{"formula": "orthorhombic Hf2ICl5", "sg": "Amm2, #38", "xc": "r2SCAN+rVV10", "binding energy of chains [meV/Å]": 115}
{"formula": "YBr3", "sg": "P63/mmc", "xc": "r2SCAN+D4", "binding energy of chains [meV/Å]": 67, "binding energy of chains without the dispersion term [meV/Å]": 20}
{"formula": "monoclinic HfGeS3", "sg": "P21/m, #11", "xc": "r2SCAN+rVV10", "binding energy of chains [meV/Å]": 314}
{"formula": "monoclinic Nb2O3I4", "sg": "P21/m, #11", "xc": "r2SCAN+rVV10", "binding energy of chains [meV/Å]": 259, "binding energy of chains without the dispersion term [meV/Å]": 43}